Simulation summary

crystal  space group  system  theory  remark  result
In4P2AsSb  Cm  -  PBEsol+D3(BJ)  doubtful: the k-points may have missed a band edge, or a crossing of bands  computed HOMO-LUMO gap 0.070 eV
ordered In0.5Ga0.5Te  P-3m1  2D slab, 1L  r2SCAN+D3(BJ)  -  enthalpy of formation -0.4 eV per atom
Ge4Bi3SbS4Te6  Cm  -  r2SCAN+rVV10  -  harmonic mean of the directional hole effective masses 0.388 m₀
TiAgCuAl  P4mm  (110) facet, film thickness 8.0 Å  DFT (r2SCAN)  -  work function 4.1 eV
AgCu2  Fd-3m  -  r2SCAN+SOC  -  electronic density of states near the Fermi level (within about 0.4 eV) 0.279 states/eV per atom
TiAgIn  C2/m  (001) facet, film thickness 9.6 Å  hybrid DFT (HSE06)  doubtful: a label or description may not fit the structure that was computed  electronic density of states near the Fermi level (within about 0.2 eV) 0.396 states/eV per atom; spin polarization P close to the Fermi level 5.43 %; largest single-site spin moment (m_max) 1.576 Bohr magnetons
HfNb2Ge  -  thin (001)-oriented layer, roughly 8 angstroms thick, using the ordered phase's crystallographic axes, outermost niobium atoms replaced by vanadium  vdW-DF-C09  -  work function 3.9 eV
ScMn2Al5  I4/mmm  (100) facet, film thickness 7.8 Å  DFT-PBEsol  -  net magnetic moment μ 0.7 μB per atom
Ba2LuBiO6  C2/m  Ge substituting for Bi, 1 in 4  hybrid DFT (HSE06)  -  substitution energy -0.2 eV
CaZn3Ge2  C2/m  (100) surface, 14.4 Å film  r2SCAN+rVV10  -  surface formation energy 1.1 J/m2
Ni3ZnAl2  P4/mmm  -  MACE-MPA-0 (machine-learned potential)  -  enthalpy of formation -0.5 eV per atom
SrInB2O6  R-3  Sn dopant on an In site (Sn_{In}), 1-in-4 replacement  DFT-PBEsol  -  electronic density of states near the Fermi level (within about 0.4 eV) 0.440 states/eV per atom